DFT results

* LiSH (space group Ama2): HSE06 calculated band gap 4.66 eV
* Ba₂Pd₅Ge₄ (space group Cmce): r²SCAN shear modulus μ 32.9 GPa, elastic modulus 87.3 GPa, lateral contraction ratio ν 0.33, ρ 7.84 g cm⁻³, bulk modulus (K) 82.5 GPa, universal anisotropy factor A_U 0.47
* La₃ZnGe (space group P-1): r²SCAN average Bader volume of La 29.4 Å³, average Bader volume of Zn 27.3 Å³, average Bader volume of Ge 34.0 Å³
* RbKPtP₂ (space group Cmcm): r²SCAN+rVV10 shifted to the HSE06 gap refractive index at 589 nm for light polarized along a 2.98, refractive index along the b axis at 589 nm 3.45, n_c(589 nm) 3.79